Relaxed structures from a DFT study of W substituting for Mo at the (211) twin boundary in C11b MoSi2

They can include metastable forms and reference structures, such as a clean host or a free molecule. Learned potentials proposed many of the starting structures, and made any amorphous part.

A periodic cell (Mo53Si108W), relaxed in r2SCAN with the first 27 atoms held:
162
Lattice="9.3072 3.9741 0 -2.8638 7.9482 0 0 0 25.7905" pbc="T T T"
Si 2.416 1.408 0
Mo 4.375 2.888 0
Si -0.39 4.099 0
Si 6.769 4.099 0
Si 4.564 5.382 0
Mo -0.637 6.862 0
Mo 6.523 6.862 0
Si 1.757 8.073 0
Si 6.712 9.357 0
Si 1.405 5.664 1.226
Si 8.564 5.664 1.226
Si 3.553 9.638 1.226
Mo 1.447 3.079 1.564
Mo 3.594 7.053 1.564
Mo 5.742 11.027 1.564
Si 3.587 4.451 1.991
Si -1.425 8.425 1.991
Si 5.735 8.425 1.991
Si 3.587 4.451 23.8
Si -1.425 8.425 23.8
Si 5.735 8.425 23.8
Mo 1.447 3.079 24.226
Mo 3.594 7.053 24.226
Mo 5.742 11.027 24.226
Si 1.405 5.664 24.564
Si 8.564 5.664 24.564
Si 3.553 9.638 24.564
Si 3.615 1.919 2.444
Si -1.397 5.893 2.444
Si 5.762 5.893 2.444
Mo 5.72 3.321 2.945
Mo 0.708 7.295 2.945
Mo 7.868 7.295 2.945
Si 0.693 4.713 3.423
Si 7.853 4.713 3.423
Si 2.841 8.687 3.423
Si 0.725 2.184 3.846
Si 2.873 6.158 3.846
Si 5.02 10.132 3.846
Mo 2.866 3.579 4.33
Mo -2.146 7.553 4.33
Mo 5.014 7.553 4.33
Si 5.008 4.989 4.828
Si -0.004 8.963 4.828
Si 7.155 8.963 4.828
Si 5.021 2.45 5.252
Si 0.01 6.424 5.252
Si 7.169 6.424 5.252
Mo 0.004 3.844 5.751
Mo 7.164 3.844 5.751
Mo 2.152 7.818 5.751
Si 0.001 1.265 6.214
Si 2.149 5.239 6.215
Si 4.296 9.213 6.214
Si 2.153 2.706 6.679
Si 4.3 6.68 6.681
Si 6.448 10.654 6.681
Mo 4.296 4.101 7.144
Mo -0.716 8.075 7.144
Mo 6.444 8.075 7.144
Si -0.72 5.494 7.642
Si 6.439 5.494 7.643
Si 1.427 9.469 7.643
Si -0.708 2.955 8.067
Si 6.452 2.955 8.067
Si 1.441 6.929 8.067
Mo 1.435 4.367 8.563
Mo 8.594 4.366 8.565
Mo 3.583 8.34 8.564
Si 1.429 1.788 9.045
Si 3.576 5.76 9.049
Si 5.724 9.735 9.049
Si 3.607 3.231 9.473
Si -1.403 7.204 9.472
Si 5.753 7.206 9.473
Mo 0.729 8.599 9.949
Mo -1.42 4.624 9.95
Mo 5.741 4.624 9.951
Si 0.687 6.024 10.449
Si 7.841 6.027 10.45
Si 2.832 9.998 10.45
Si 0.712 3.492 10.906
Si 7.869 3.493 10.906
Si 2.861 7.466 10.904
W 0.709 0.89 11.334
Mo 2.854 4.864 11.329
Mo 5 8.839 11.33
Si 2.897 2.282 11.674
Si -2.119 6.253 11.673
Si 5.04 6.255 11.673
Si -0.267 2.564 12.901
Si 4.689 3.845 12.899
Mo -0.077 5.055 12.897
Mo 7.084 5.054 12.896
Si 1.882 6.534 12.892
Si -0.326 7.816 12.903
Si 6.834 7.816 12.897
Mo 2.069 9.028 12.895
Si 4.028 10.508 12.896
Si 2.888 2.279 14.12
Si -2.123 6.253 14.12
Si 5.034 6.254 14.118
Mo 0.697 0.888 14.461
Mo 2.845 4.863 14.461
Mo 4.994 8.837 14.462
Si 0.708 3.491 14.889
Si 7.865 3.49 14.889
Si 2.854 7.465 14.887
Si 0.679 6.023 15.34
Si 7.838 6.023 15.341
Si 2.827 9.997 15.341
Mo -1.426 4.622 15.839
Mo 5.733 4.622 15.839
Mo 0.721 8.596 15.839
Si 3.601 3.229 16.319
Si -1.411 7.203 16.32
Si 5.748 7.203 16.319
Si 1.422 1.784 16.743
Si 3.57 5.758 16.741
Si 5.717 9.732 16.742
Mo 1.428 4.363 17.226
Mo 8.588 4.363 17.227
Mo 3.576 8.337 17.226
Si -0.713 2.953 17.724
Si 6.446 2.953 17.724
Si 1.435 6.928 17.724
Si -0.726 5.492 18.148
Si 6.433 5.492 18.148
Si 1.422 9.466 18.148
Mo 4.291 4.099 18.647
Mo -0.72 8.073 18.647
Mo 6.439 8.073 18.647
Si 2.147 2.704 19.11
Si 4.295 6.678 19.11
Si 6.443 10.652 19.11
Si -0.004 1.263 19.577
Si 2.145 5.237 19.576
Si 4.292 9.211 19.576
Mo 0.001 3.842 20.04
Mo 7.16 3.842 20.04
Mo 2.148 7.816 20.039
Si 5.018 2.449 20.538
Si 0.006 6.423 20.538
Si 7.166 6.423 20.538
Si 5.005 4.988 20.962
Si -0.007 8.962 20.962
Si 7.152 8.962 20.962
Mo 2.864 3.578 21.46
Mo -2.148 7.552 21.46
Mo 5.011 7.552 21.46
Si 0.723 2.184 21.945
Si 2.871 6.158 21.945
Si 5.018 10.132 21.945
Si 0.691 4.712 22.367
Si 7.851 4.712 22.367
Si 2.839 8.686 22.367
Mo 5.718 3.32 22.846
Mo 0.707 7.294 22.846
Mo 7.866 7.294 22.846
Si 3.614 1.919 23.346
Si -1.398 5.893 23.346
Si 5.761 5.893 23.346

A periodic cell (Mo53Si108W), relaxed in r2SCAN with the first 27 atoms held:
162
Lattice="9.3072 3.9741 0 -2.8638 7.9482 0 0 0 25.7905" pbc="T T T"
Si 2.416 1.408 0
Mo 4.375 2.888 0
Si -0.39 4.099 0
Si 6.769 4.099 0
Si 4.564 5.382 0
Mo -0.637 6.862 0
Mo 6.523 6.862 0
Si 1.757 8.073 0
Si 6.712 9.357 0
Si 1.405 5.664 1.226
Si 8.564 5.664 1.226
Si 3.553 9.638 1.226
Mo 1.447 3.079 1.564
Mo 3.594 7.053 1.564
Mo 5.742 11.027 1.564
Si 3.587 4.451 1.991
Si -1.425 8.425 1.991
Si 5.735 8.425 1.991
Si 3.587 4.451 23.8
Si -1.425 8.425 23.8
Si 5.735 8.425 23.8
Mo 1.447 3.079 24.226
Mo 3.594 7.053 24.226
Mo 5.742 11.027 24.226
Si 1.405 5.664 24.564
Si 8.564 5.664 24.564
Si 3.553 9.638 24.564
Si 3.614 1.919 2.444
Si -1.398 5.894 2.444
Si 5.762 5.894 2.444
Mo 5.719 3.321 2.945
Mo 0.708 7.295 2.945
Mo 7.867 7.295 2.945
Si 0.692 4.713 3.423
Si 7.852 4.713 3.423
Si 2.84 8.687 3.423
Si 0.724 2.185 3.846
Si 2.872 6.159 3.846
Si 5.019 10.133 3.846
Mo 2.865 3.579 4.33
Mo -2.147 7.553 4.33
Mo 5.012 7.554 4.331
Si 5.006 4.99 4.829
Si -0.006 8.964 4.828
Si 7.154 8.964 4.828
Si 5.02 2.451 5.251
Si 0.008 6.425 5.253
Si 7.168 6.425 5.253
Mo 0.003 3.845 5.751
Mo 7.162 3.845 5.752
Mo 2.151 7.819 5.752
Si -0.001 1.266 6.214
Si 2.148 5.239 6.214
Si 4.295 9.214 6.215
Si 2.15 2.707 6.681
Si 4.298 6.681 6.681
Si 6.446 10.655 6.681
Mo 4.295 4.102 7.144
Mo -0.718 8.076 7.144
Mo 6.442 8.076 7.144
Si -0.723 5.496 7.643
Si 6.436 5.495 7.643
Si 1.426 9.471 7.641
Si -0.711 2.958 8.067
Si 6.45 2.957 8.068
Si 1.439 6.93 8.065
Mo 1.432 4.368 8.565
Mo 8.593 4.367 8.565
Mo 3.581 8.341 8.565
Si 1.422 1.79 9.047
Si 3.574 5.762 9.05
Si 5.72 9.735 9.049
Si 3.604 3.233 9.475
Si -1.41 7.206 9.473
Si 5.753 7.207 9.473
Mo -1.423 4.626 9.951
Mo 5.739 4.625 9.951
W 0.725 8.6 9.954
Si 0.683 6.028 10.455
Si 7.842 6.027 10.452
Si 2.836 10.003 10.452
Si 0.71 3.495 10.904
Si 7.871 3.495 10.906
Si 2.859 7.468 10.908
Mo 0.701 0.893 11.329
Mo 2.85 4.868 11.331
Mo 4.998 8.84 11.33
Si 2.887 2.289 11.681
Si -2.122 6.257 11.674
Si 5.04 6.256 11.673
Si -0.266 2.563 12.896
Si 4.69 3.845 12.897
Mo -0.075 5.056 12.895
Mo 7.083 5.056 12.896
Si 1.884 6.536 12.9
Si -0.321 7.818 12.89
Si 6.837 7.818 12.897
Mo 2.073 9.029 12.896
Si 4.03 10.511 12.897
Si 2.889 2.28 14.118
Si -2.121 6.256 14.118
Si 5.038 6.256 14.119
Mo 0.702 0.89 14.46
Mo 2.85 4.864 14.462
Mo 4.997 8.839 14.461
Si 0.71 3.493 14.887
Si 7.869 3.493 14.887
Si 2.858 7.468 14.888
Si 0.682 6.026 15.34
Si 7.842 6.025 15.34
Si 2.83 10 15.34
Mo -1.423 4.625 15.839
Mo 5.736 4.624 15.839
Mo 0.725 8.599 15.84
Si 3.604 3.231 16.319
Si -1.408 7.206 16.318
Si 5.752 7.205 16.318
Si 1.424 1.786 16.741
Si 3.572 5.76 16.742
Si 5.72 9.734 16.742
Mo 1.431 4.366 17.226
Mo 8.591 4.366 17.226
Mo 3.579 8.34 17.226
Si -0.71 2.956 17.723
Si 6.449 2.955 17.723
Si 1.437 6.93 17.723
Si -0.724 5.494 18.148
Si 6.436 5.494 18.148
Si 1.424 9.468 18.148
Mo 4.293 4.101 18.647
Mo -0.718 8.075 18.647
Mo 6.441 8.075 18.647
Si 2.149 2.706 19.11
Si 4.297 6.68 19.11
Si 6.445 10.654 19.11
Si -0.002 1.265 19.576
Si 2.146 5.239 19.576
Si 4.294 9.213 19.576
Mo 0.002 3.844 20.039
Mo 7.162 3.844 20.039
Mo 2.15 7.818 20.039
Si 5.019 2.45 20.538
Si 0.008 6.424 20.538
Si 7.167 6.424 20.538
Si 5.006 4.989 20.962
Si -0.006 8.963 20.962
Si 7.154 8.963 20.962
Mo 2.865 3.579 21.46
Mo -2.147 7.553 21.46
Mo 5.013 7.553 21.46
Si 0.724 2.184 21.945
Si 2.872 6.158 21.945
Si 5.019 10.132 21.945
Si 0.692 4.713 22.367
Si 7.852 4.713 22.367
Si 2.84 8.687 22.367
Mo 5.719 3.321 22.846
Mo 0.707 7.295 22.846
Mo 7.867 7.295 22.846
Si 3.614 1.919 23.346
Si -1.398 5.893 23.346
Si 5.762 5.893 23.346

A periodic cell (Mo53Si108W), relaxed in r2SCAN with the first 27 atoms held:
162
Lattice="9.3072 3.9741 0 -2.8638 7.9482 0 0 0 25.7905" pbc="T T T"
Si 2.416 1.408 0
Mo 4.375 2.888 0
Si -0.39 4.099 0
Si 6.769 4.099 0
Si 4.564 5.382 0
Mo -0.637 6.862 0
Mo 6.523 6.862 0
Si 1.757 8.073 0
Si 6.712 9.357 0
Si 1.405 5.664 1.226
Si 8.564 5.664 1.226
Si 3.553 9.638 1.226
Mo 1.447 3.079 1.564
Mo 3.594 7.053 1.564
Mo 5.742 11.027 1.564
Si 3.587 4.451 1.991
Si -1.425 8.425 1.991
Si 5.735 8.425 1.991
Si 3.587 4.451 23.8
Si -1.425 8.425 23.8
Si 5.735 8.425 23.8
Mo 1.447 3.079 24.226
Mo 3.594 7.053 24.226
Mo 5.742 11.027 24.226
Si 1.405 5.664 24.564
Si 8.564 5.664 24.564
Si 3.553 9.638 24.564
Si 3.614 1.919 2.444
Si -1.398 5.893 2.444
Si 5.762 5.893 2.444
Mo 5.719 3.32 2.944
Mo 0.707 7.294 2.945
Mo 7.867 7.295 2.945
Si 0.692 4.713 3.423
Si 7.852 4.713 3.423
Si 2.84 8.687 3.423
Si 0.724 2.184 3.846
Si 2.872 6.158 3.846
Si 5.019 10.132 3.846
Mo 2.865 3.579 4.33
Mo -2.147 7.553 4.33
Mo 5.012 7.553 4.33
Si 5.006 4.989 4.828
Si -0.005 8.963 4.828
Si 7.154 8.963 4.828
Si 5.019 2.45 5.252
Si 0.008 6.424 5.253
Si 7.167 6.424 5.253
Mo 0.003 3.844 5.751
Mo 7.162 3.844 5.751
Mo 2.151 7.818 5.752
Si -0.001 1.264 6.214
Si 2.147 5.238 6.214
Si 4.294 9.212 6.214
Si 2.15 2.706 6.681
Si 4.298 6.68 6.681
Si 6.445 10.654 6.681
Mo 4.294 4.101 7.144
Mo -0.718 8.074 7.144
Mo 6.441 8.075 7.144
Si -0.723 5.494 7.643
Si 6.437 5.495 7.643
Si 1.424 9.468 7.643
Si -0.71 2.956 8.068
Si 6.45 2.955 8.066
Si 1.438 6.929 8.068
Mo 1.432 4.365 8.565
Mo 8.591 4.365 8.565
Mo 3.579 8.34 8.566
Si 1.425 1.786 9.049
Si 3.573 5.759 9.048
Si 5.721 9.734 9.049
Si 3.604 3.231 9.472
Si -1.407 7.205 9.473
Si 5.752 7.206 9.473
Mo -1.423 4.624 9.952
Mo 5.738 4.625 9.95
Mo 0.726 8.598 9.952
Si 2.83 10.002 10.45
Si 0.682 6.025 10.452
Si 7.842 6.025 10.451
Si 0.709 3.493 10.904
Si 7.87 3.493 10.901
Si 2.858 7.467 10.906
Mo 0.703 0.89 11.33
Mo 2.852 4.863 11.329
Mo 4.994 8.839 11.33
Si 2.89 2.281 11.671
Si -2.122 6.256 11.674
Si 5.038 6.254 11.671
Si -0.268 2.562 12.895
Si 4.689 3.841 12.896
Mo -0.077 5.057 12.895
Mo 7.081 5.056 12.895
Si 1.885 6.528 12.895
Si -0.32 7.818 12.896
Si 6.834 7.821 12.896
W 2.071 9.029 12.895
Si 4.04 10.514 12.895
Si 2.888 2.28 14.119
Si -2.123 6.256 14.117
Si 5.037 6.254 14.119
Mo 0.701 0.89 14.46
Mo 2.851 4.862 14.461
Mo 4.992 8.839 14.46
Si 0.708 3.493 14.886
Si 7.869 3.493 14.89
Si 2.856 7.467 14.884
Si 0.681 6.025 15.339
Si 7.841 6.025 15.339
Si 2.828 10.002 15.341
Mo -1.424 4.624 15.838
Mo 5.736 4.625 15.84
Mo 0.725 8.598 15.838
Si 3.603 3.23 16.319
Si -1.408 7.205 16.317
Si 5.751 7.205 16.318
Si 1.424 1.786 16.741
Si 3.572 5.759 16.742
Si 5.72 9.734 16.741
Mo 1.431 4.365 17.225
Mo 8.59 4.365 17.225
Mo 3.578 8.34 17.224
Si -0.711 2.955 17.723
Si 6.449 2.955 17.724
Si 1.437 6.929 17.723
Si -0.724 5.494 18.147
Si 6.436 5.494 18.148
Si 1.423 9.468 18.148
Mo 4.293 4.101 18.646
Mo -0.719 8.074 18.646
Mo 6.441 8.075 18.646
Si 2.149 2.706 19.109
Si 4.297 6.68 19.11
Si 6.445 10.654 19.11
Si -0.002 1.264 19.576
Si 2.146 5.238 19.576
Si 4.294 9.212 19.576
Mo 0.002 3.844 20.039
Mo 7.161 3.844 20.039
Mo 2.15 7.818 20.039
Si 5.019 2.45 20.538
Si 0.007 6.424 20.538
Si 7.167 6.424 20.538
Si 5.006 4.989 20.962
Si -0.006 8.963 20.962
Si 7.154 8.963 20.962
Mo 2.864 3.579 21.46
Mo -2.147 7.553 21.46
Mo 5.012 7.553 21.46
Si 0.723 2.184 21.945
Si 2.871 6.158 21.945
Si 5.019 10.132 21.945
Si 0.692 4.713 22.367
Si 7.851 4.713 22.367
Si 2.84 8.687 22.367
Mo 5.719 3.321 22.846
Mo 0.707 7.295 22.846
Mo 7.867 7.295 22.846
Si 3.614 1.919 23.346
Si -1.398 5.893 23.346
Si 5.762 5.893 23.346

A slab (Mo53Si108W), relaxed in r2SCAN with the first 27 atoms held:
162
Lattice="9.3072 3.9741 0 -2.8638 7.9482 0 0 0 37.88" pbc="T T F"
Si 3.594 4.459 16.245
Si -1.418 8.433 16.245
Si 5.742 8.433 16.245
Mo 1.453 3.088 16.674
Mo 3.601 7.062 16.674
Mo 5.749 11.036 16.674
Si 1.408 5.668 17.004
Si 8.568 5.668 17.004
Si 3.556 9.642 17.004
Si 2.414 1.414 18.241
Mo 4.373 2.893 18.238
Si -0.395 4.103 18.222
Si 6.764 4.103 18.222
Si 4.562 5.388 18.241
Mo -0.639 6.867 18.238
Mo 6.521 6.867 18.238
Si 1.752 8.077 18.222
Si 6.71 9.362 18.241
Si 1.387 5.667 19.472
Si 8.547 5.667 19.472
Si 3.535 9.641 19.472
Mo 1.431 3.083 19.799
Mo 3.579 7.056 19.799
Mo 5.727 11.031 19.799
Si 3.576 4.454 20.228
Si -1.435 8.428 20.228
Si 5.724 8.428 20.228
Si 2.682 2.358 6.5
Si 4.829 6.332 6.5
Si 6.977 10.306 6.5
Mo 0.689 0.852 6.986
Mo 2.837 4.826 6.986
Mo 4.985 8.8 6.986
Si 0.677 3.492 7.382
Si 7.836 3.492 7.382
Si 2.825 7.466 7.382
Si 0.742 5.976 7.827
Si 7.901 5.976 7.827
Si 2.89 9.95 7.827
Mo -1.43 4.635 8.3
Mo 5.73 4.635 8.3
Mo 0.718 8.609 8.3
Si 3.605 3.219 8.678
Si -1.406 7.193 8.678
Si 5.753 7.193 8.678
Si 1.425 1.798 9.207
Si 3.573 5.772 9.207
Si 5.721 9.746 9.207
Mo 1.433 4.365 9.721
Mo 8.592 4.365 9.721
Mo 3.58 8.339 9.721
Si -0.712 2.965 10.15
Si 6.447 2.965 10.15
Si 1.436 6.939 10.15
Si -0.714 5.507 10.584
Si 6.445 5.507 10.584
Si 1.433 9.481 10.584
Mo 4.307 4.109 11.09
Mo -0.704 8.083 11.09
Mo 6.455 8.083 11.09
Si 2.161 2.71 11.557
Si 4.309 6.684 11.557
Si 6.457 10.658 11.557
Si 0.007 1.279 12.024
Si 2.155 5.253 12.024
Si 4.303 9.227 12.024
Mo 0.008 3.852 12.501
Mo 7.167 3.852 12.501
Mo 2.156 7.826 12.501
Si 5.029 2.456 12.981
Si 0.018 6.43 12.981
Si 7.177 6.43 12.981
Si 5.014 4.998 13.4
Si 0.003 8.972 13.4
Si 7.162 8.972 13.4
Mo 2.876 3.588 13.909
Mo -2.136 7.562 13.909
Mo 5.024 7.562 13.909
Si 0.733 2.192 14.389
Si 2.881 6.166 14.389
Si 5.028 10.14 14.389
Si 0.699 4.723 14.807
Si 7.859 4.723 14.807
Si 2.847 8.697 14.807
Mo 5.726 3.33 15.302
Mo 0.714 7.305 15.302
Mo 7.874 7.304 15.302
Si 3.62 1.927 15.788
Si -1.392 5.901 15.788
Si 5.768 5.901 15.788
Si 3.602 1.923 20.685
Si -1.409 5.897 20.685
Si 5.75 5.897 20.686
Mo 5.707 3.325 21.183
Mo 0.696 7.299 21.182
Mo 7.855 7.299 21.182
Si 0.68 4.716 21.666
Si 7.839 4.716 21.666
Si 2.827 8.69 21.666
Si 0.713 2.186 22.085
Si 2.861 6.16 22.085
Si 5.008 10.134 22.085
Mo 2.853 3.581 22.563
Mo -2.159 7.555 22.563
Mo 5 7.555 22.563
Si 4.992 4.994 23.072
Si -0.02 8.968 23.071
Si 7.14 8.968 23.071
Si 5.009 2.453 23.489
Si -0.002 6.426 23.488
Si 7.157 6.427 23.489
Mo -0.009 3.847 23.986
Mo 7.15 3.848 23.987
Mo 2.138 7.821 23.987
Si -0.012 1.269 24.458
Si 2.136 5.244 24.459
Si 4.284 9.217 24.459
Si 2.135 2.707 24.924
Si 4.282 6.68 24.926
Si 6.43 10.654 24.926
Mo 4.281 4.103 25.375
Mo -0.732 8.078 25.376
Mo 6.428 8.077 25.375
Si -0.726 5.503 25.854
Si 6.433 5.503 25.855
Si 1.422 9.477 25.856
Si -0.726 2.959 26.326
Si 6.434 2.958 26.327
Si 1.423 6.932 26.328
Mo 1.423 4.359 26.793
Mo 8.583 4.359 26.795
Mo 3.57 8.332 26.794
Si 1.413 1.784 27.297
Si 3.557 5.756 27.302
Si 5.705 9.73 27.301
Si 3.562 3.216 27.735
Si -1.448 7.189 27.731
Si 5.708 7.191 27.733
Mo -1.455 4.616 28.16
Mo 5.707 4.615 28.162
Mo 0.694 8.59 28.162
Si 0.687 6.024 28.68
Si 7.84 6.026 28.672
Si 2.833 9.996 28.678
Si 0.717 3.476 29.2
Si 7.876 3.465 29.203
Si 2.868 7.443 29.203
W 0.691 0.913 29.587
Mo 2.846 4.884 29.584
Mo 4.991 8.858 29.583
Si 2.867 2.252 30.062
Si -2.148 6.227 30.058
Si 5.016 6.227 30.059
Si 4.954 3.745 30.504
Si -0.066 7.72 30.509
Si 7.102 7.712 30.5
Mo -0.054 5.078 30.897
Mo 7.119 5.074 30.893
Mo 2.098 9.048 30.898
Si -0.188 2.604 31.38
Si 1.946 6.58 31.379
Si 4.09 10.555 31.385

A slab (Mo53Si108W), relaxed in r2SCAN with the first 27 atoms held:
162
Lattice="9.3072 3.9741 0 -2.8638 7.9482 0 0 0 37.88" pbc="T T F"
Si 3.594 4.459 16.245
Si -1.418 8.433 16.245
Si 5.742 8.433 16.245
Mo 1.453 3.088 16.674
Mo 3.601 7.062 16.674
Mo 5.749 11.036 16.674
Si 1.408 5.668 17.004
Si 8.568 5.668 17.004
Si 3.556 9.642 17.004
Si 2.414 1.414 18.241
Mo 4.373 2.893 18.238
Si -0.395 4.103 18.222
Si 6.764 4.103 18.222
Si 4.562 5.388 18.241
Mo -0.639 6.867 18.238
Mo 6.521 6.867 18.238
Si 1.752 8.077 18.222
Si 6.71 9.362 18.241
Si 1.387 5.667 19.472
Si 8.547 5.667 19.472
Si 3.535 9.641 19.472
Mo 1.431 3.083 19.799
Mo 3.579 7.056 19.799
Mo 5.727 11.031 19.799
Si 3.576 4.454 20.228
Si -1.435 8.428 20.228
Si 5.724 8.428 20.228
Si 2.655 2.364 6.461
Si 4.83 6.335 6.501
Si 6.977 10.319 6.479
W 0.707 0.847 7
Mo 2.836 4.826 6.984
Mo 4.985 8.805 6.986
Si 0.677 3.49 7.382
Si 7.84 3.494 7.38
Si 2.823 7.467 7.383
Si 0.743 5.977 7.826
Si 7.899 5.975 7.811
Si 2.886 9.948 7.828
Mo -1.429 4.634 8.299
Mo 5.729 4.634 8.297
Mo 0.712 8.609 8.301
Si 3.602 3.216 8.665
Si -1.406 7.182 8.689
Si 5.754 7.196 8.675
Si 1.429 1.802 9.223
Si 3.573 5.772 9.206
Si 5.719 9.746 9.208
Mo 1.434 4.367 9.722
Mo 8.594 4.367 9.721
Mo 3.58 8.34 9.72
Si -0.714 2.965 10.146
Si 6.447 2.966 10.149
Si 1.435 6.94 10.149
Si -0.713 5.504 10.586
Si 6.444 5.508 10.582
Si 1.434 9.483 10.583
Mo 4.307 4.11 11.089
Mo -0.705 8.084 11.09
Mo 6.455 8.083 11.089
Si 2.163 2.712 11.559
Si 4.309 6.684 11.556
Si 6.456 10.657 11.557
Si 0.007 1.28 12.025
Si 2.156 5.254 12.024
Si 4.303 9.227 12.024
Mo 0.008 3.852 12.501
Mo 7.168 3.852 12.5
Mo 2.155 7.827 12.501
Si 5.029 2.457 12.98
Si 0.018 6.43 12.982
Si 7.177 6.43 12.98
Si 5.014 4.998 13.399
Si 0.003 8.972 13.401
Si 7.162 8.972 13.399
Mo 2.876 3.588 13.91
Mo -2.136 7.562 13.909
Mo 5.023 7.562 13.909
Si 0.733 2.193 14.39
Si 2.881 6.167 14.39
Si 5.029 10.141 14.39
Si 0.699 4.723 14.807
Si 7.859 4.723 14.807
Si 2.847 8.698 14.807
Mo 5.726 3.331 15.301
Mo 0.714 7.305 15.302
Mo 7.874 7.304 15.302
Si 3.62 1.927 15.788
Si -1.392 5.901 15.788
Si 5.767 5.901 15.788
Si 3.602 1.923 20.685
Si -1.409 5.898 20.685
Si 5.75 5.897 20.685
Mo 5.707 3.325 21.182
Mo 0.696 7.299 21.182
Mo 7.855 7.299 21.182
Si 0.68 4.716 21.666
Si 7.839 4.716 21.666
Si 2.828 8.69 21.666
Si 0.713 2.186 22.085
Si 2.861 6.16 22.085
Si 5.009 10.134 22.085
Mo 2.853 3.581 22.562
Mo -2.159 7.555 22.563
Mo 5.001 7.555 22.562
Si 4.992 4.994 23.071
Si -0.02 8.968 23.071
Si 7.14 8.968 23.071
Si 5.009 2.453 23.489
Si -0.002 6.427 23.489
Si 7.157 6.427 23.489
Mo -0.009 3.847 23.986
Mo 7.15 3.847 23.986
Mo 2.139 7.821 23.986
Si -0.012 1.269 24.459
Si 2.136 5.243 24.459
Si 4.284 9.217 24.459
Si 2.135 2.706 24.926
Si 4.283 6.68 24.926
Si 6.431 10.654 24.926
Mo 4.28 4.103 25.375
Mo -0.731 8.077 25.375
Mo 6.428 8.077 25.375
Si -0.726 5.503 25.855
Si 6.433 5.503 25.855
Si 1.422 9.477 25.855
Si -0.725 2.958 26.327
Si 6.434 2.958 26.327
Si 1.422 6.932 26.327
Mo 1.423 4.359 26.794
Mo 8.583 4.359 26.794
Mo 3.571 8.333 26.794
Si 1.41 1.782 27.301
Si 3.558 5.756 27.301
Si 5.706 9.731 27.301
Si 3.563 3.216 27.733
Si -1.449 7.19 27.733
Si 5.71 7.19 27.733
Mo -1.454 4.616 28.161
Mo 5.706 4.616 28.161
Mo 0.694 8.59 28.161
Si 0.687 6.023 28.677
Si 7.846 6.022 28.677
Si 2.834 9.997 28.677
Si 0.72 3.47 29.202
Si 7.88 3.47 29.202
Si 2.868 7.444 29.202
Mo 0.696 0.912 29.583
Mo 2.844 4.886 29.584
Mo 4.992 8.86 29.583
Si 2.868 2.252 30.056
Si -2.144 6.226 30.056
Si 5.015 6.226 30.056
Si 4.951 3.742 30.5
Si -0.061 7.716 30.5
Si 7.099 7.716 30.5
Mo -0.049 5.076 30.896
Mo 7.11 5.076 30.896
Mo 2.099 9.05 30.896
Si -0.203 2.608 31.381
Si 1.945 6.582 31.381
Si 4.093 10.556 31.381
